Formula & Case & Method & Remark & Result \\
\hline
product complex of the gas-phase abstraction Co(tmeda)Cl2 + NH2 → Co(CH3N(CH2)CH2CH2N(CH3)CH3)Cl2 + NH3 & triplet; tmeda: tetramethylethylenediamine & PBE0-D3(BJ)//ωB97X-D3(BJ) & not checked against measurements; spin-contaminated & enthalpy minus the summed enthalpies of the isolated reactants, all at 298 K -128.5 kJ/mol \\
w-aluminum nitride & substitutional Ca on the Al site adjacent to H at an interstitial site (Ca$_{\mathrm{Al}}$–H$_{\mathrm{i}}$), total spin moment of 0 μB in the 0 charge state and 1 μB in the -1 charge state, with a metastable structure in the -1 charge state & HISS & one charge is never the lowest (negative U); such values missed their lab check & Franck–Condon shift d$_{FC}$ in charge state 0, from the geometry of charge state -1 3.87 eV \\